First-principles data

Formula & Symmetry & System & Method & Remark & Result \\
\hline
Bi$_2$CN$_{17}$ & P1, #1 & near configuration & LDA & - & total magnetic moment per cell 2 μB; largest on-site spin moment 1.168 μB \\
Pb$_3$S$_4$Sn & P2$_1$/m, #11 & neutral Pb vacancy (site 3 of 3), 32-atom host supercell & LDA & - & total magnetic moment per cell 0.000 μB; largest on-site spin moment 0.000 μB \\
Al$_2$BiLaO$_6$ & R3, #146 & Ti-on-Bi substitution, substituted fraction x = 1/4 & PBEsol & - & total magnetic moment per cell 1 μB; largest on-site spin moment 0.721 μB \\
Zr2N2O & Immm & V substituting for Zr, under +3% of biaxial strain in the (100) plane (on the ordered crystal's own axes), 25% V & HSE06 & - & total magnetic moment per cell 1 μB; largest on-site spin moment 0.740 μB \\
RbNa2AuO2 & Pnnm & Pb substituting for Na, 1 in 16 & PBEsol & - & total magnetic moment per cell 1 μB; largest on-site spin moment 0.104 μB \\
S$_2$SeY$_2$ & Immm, #71 & P-on-S substitution, substituted fraction x = 1/14 & PBEsol & - & total magnetic moment per cell 1 μB; largest on-site spin moment 0.418 μB \\
Ni2Mo3O8 & P63mc & Au substituting for Ni (6-fold site), 1 in 4 & PBEsol & doubtful: the moment doesn't fit the electron count, so bands are partly filled on this k-mesh & total magnetic moment per cell 5.829 μB; largest on-site spin moment 1.477 μB \\
M-type GdO$_4$Ta & - & Eu-on-Gd substitution, substituted fraction x = 1/4 & PBEsol & - & total magnetic moment per cell 27 μB; largest on-site spin moment 6.805 μB \\
AuO$_2$Sr & C2/m, #12 & P-on-O substitution (4-fold site), substituted fraction x = 1/12 & AM05 & - & total magnetic moment per cell 1 μB; largest on-site spin moment 0.275 μB \\
CoCuNiO$_4$ & Imma, #74 & N-on-O substitution (next to 1 Co, 1 Cu and 2 Ni), substituted fraction x = 1/16 & r²SCAN+rVV10 & - & total magnetic moment per cell 1 μB \\
GaS & R-3m & Ti substituting for Ga, 12.5% Ti & rVV10 & - & total magnetic moment per cell 1 μB; largest on-site spin moment 0.662 μB \\
SiO2 & Cmc21 & N substituting for O (site 2 of 5), 1 in 16 & r²SCAN+D3(BJ)-ATM & - & total magnetic moment per cell 1 μB; largest on-site spin moment 0.609 μB \\
stannite CdCu$_2$Se$_4$Sn & I$\bar{4}$2m, #121 & Ru-on-Cu substitution, substituted fraction x = 1/8 & GAM & doubtful & total magnetic moment per cell 0.002 μB; largest on-site spin moment 0.000 μB \\
BaCu$_2$O$_2$ & I4$_1$/amd, #141 & Hg-on-Cu substitution, substituted fraction x = 1/12 & PBEsol & - & total magnetic moment per cell 0.994 μB; largest on-site spin moment 0.168 μB \\
CaMgAsO4F & C2/c & Na substituting for Ca, 1 in 4 & r²SCAN+rVV10 & - & total magnetic moment per cell 1 μB; largest on-site spin moment 0.408 μB \\
FeIr$_9$V$_2$ & P4/mmm, #123 & neutral Ir vacancy (site 2 of 4), 48-atom host supercell & r2SCAN & not the ground state; doubtful & total magnetic moment per cell 15.51 μB \\
AuBiCs$_2$ & Cmcm, #63 & Te-on-Bi substitution, substituted fraction x = 1/8 & LDA & doubtful & total magnetic moment per cell 0.001 μB; largest on-site spin moment 0.000 μB \\
In2Al2PSb3 & Pm & neutral Sb vacancy (site 1 of 3), 32-atom cell & r²SCAN+D3(BJ) & doubtful & total magnetic moment per cell 0.333 μB; largest on-site spin moment 0.036 μB \\
C15 TiCo2 & Fd-3m & Au substituting for Co, 1 in 16 & PBEsol & doubtful & total magnetic moment per cell 2.698 μB \\
β-MgMoO$_4$ & C2/m, #12 & Sb-on-Mo substitution (site 2 of 2), substituted fraction x = 1/4 & r2SCAN & - & total magnetic moment per cell 1 μB; largest on-site spin moment 0.329 μB \\
chalcopyrite GeP$_2$Zn & - & Ni-on-Zn substitution, substituted fraction x = 1/8 & r²SCAN+rVV10 & doubtful: the moment doesn't fit the electron count, so bands are partly filled on this k-mesh & total magnetic moment per cell 1.333 μB; largest on-site spin moment 0.680 μB \\
K$_2$NbO$_6$Ti & P4mm, #99 & Bi-on-Ti substitution, substituted fraction x = 1/4 & HSE06 & - & total magnetic moment per cell 3 μB; largest on-site spin moment 0.444 μB \\
Rb2KInF6 & I4/m & Ge substituting for In, 1 in 4 & PBEsol & - & total magnetic moment per cell 1 μB; largest on-site spin moment 0.278 μB \\
MgSSeZn & Cm, #8 & Cu-on-Zn substitution (next to 1 S and 3 Se), substituted fraction x = 1/8 & r2SCAN & - & total magnetic moment per cell 1 μB; largest on-site spin moment 0.370 μB \\